First-principles data

Calculations on the neutral iridium vacancy (V(Ir)) (next to 8 Al, 2 Co and 4 Ir) in IrRhCoAl₃ (Pmm2) (48-atom simulation cell) with DFT (PBEsol) yield a DOS within ~0.4 eV of EF of 0.335 states/eV per atom and a max. atomic spin moment ms of 0.000 μ_B. With DFT (PBEsol), we obtain for ordered CaNbSn₀.₅Ge₀.₅ (Cmcm) a DOS within ~0.4 eV of EF of 0.606 states/eV per atom, an ω_max(Γ) of the simulation cell of 251.9 cm⁻¹ and a formation energy referenced to the I4/mmm phases of CaNbGe and CaNbSn of 18.63 meV per atom. Calculations on the neutral carbon vacancy (V(C)) in Sc₈C₂O (C2/m) (33-atom simulation cell) with DFT (r2SCAN) yield a DOS within ~0.4 eV of EF of 1.072 states/eV per atom. Calculations on ordered Ba₁.₅Sr₀.₅CaTcO₆ (P4̄) with HSE12s+SOC (remark: doubtful: the run may have ended in a false, metastable or unconverged electronic or spin state) yield a DOS within ~0.4 eV of EF of 0.263 states/eV per atom. With mBEEF, we obtain for LaAg₃Al₂ (P6/mmm) a DOS within ~0.4 eV of EF of 0.525 states/eV per atom. Calculations on the neutral carbon vacancy (V(C)) (next to 6 Ta) in Ta₂W₃C₅ (P6̄m2) (40-atom simulation cell) with hybrid DFT (HSE06) yield a DOS within ~0.4 eV of EF of 0.275 states/eV per atom. Calculations on Pd₃Se (Cmcm) with DFT (PBEsol) yield a DOS within ~0.4 eV of EF of 0.619 states/eV per atom. Calculations on a silicon atom occupying a carbon lattice site (Si(C)) (next to 3 Ta and 3 V) in TaVCrC₂ (R3m) (substitution level 1/14) with r2SCAN+rVV10 yield a DOS within ~0.4 eV of EF of 0.599 states/eV per atom.